First-principles data

* single Co atom adsorbed at an A-type, square-microfaceted step of Os(0001): transition-state theory on RPBE with r2SCAN+rVV10's prefactor (remark: the same calculation in r2SCAN+rVV10 missed its lab check on barriers) edge-diffusion jump rate per path along the base of the step at 25 °C 0.00018 s⁻¹, edge-diffusion jump rate per path along the base of the step at 100 °C 0.39 s⁻¹, edge-diffusion jump rate per path along the base of the step at 250 °C 2500 s⁻¹, edge-diffusion jump rate per path along the base of the step at 400 °C 310000 s⁻¹
* single Ag adatom at a close-packed step of Al(100): transition-state theory on RPBE with r2SCAN+rVV10's prefactor (remark: the same calculation in r2SCAN+rVV10 missed its lab check on barriers) edge-diffusion jump rate per path along the base of the step at 25 °C 1.1e+07 s⁻¹, edge-diffusion jump rate per path along the base of the step at 100 °C 1.4e+08 s⁻¹, edge-diffusion jump rate per path along the base of the step at 250 °C 2.4e+09 s⁻¹, edge-diffusion jump rate per path along the base of the step at 400 °C 1.2e+10 s⁻¹
* isolated Ru adatom at the B-type step (triangular microfacet) on Pd(111): transition-state theory on PBEsol (remark: the same calculation in r2SCAN+rVV10 missed its lab check on barriers; the adatom is metastable, as it's lower once it enters or rearranges the surface) edge-diffusion jump rate per path along the base of the step at 25 °C 250 s⁻¹, edge-diffusion jump rate per path along the base of the step at 100 °C 25000 s⁻¹, edge-diffusion jump rate per path along the base of the step at 250 °C 4.9e+06 s⁻¹, edge-diffusion jump rate per path along the base of the step at 400 °C 9.1e+07 s⁻¹
* a single Pt adatom at a B step (with a triangular microfacet) of Au(111): transition-state theory on r2SCAN+rVV10 (remark: this method missed its lab check on barriers; the adatom is metastable, as it's lower once it enters or rearranges the surface) edge-diffusion jump rate per path along the base of the step at 25 °C 28 s⁻¹, edge-diffusion jump rate per path along the base of the step at 100 °C 4200 s⁻¹, edge-diffusion jump rate per path along the base of the step at 250 °C 1.3e+06 s⁻¹, edge-diffusion jump rate per path along the base of the step at 400 °C 3.1e+07 s⁻¹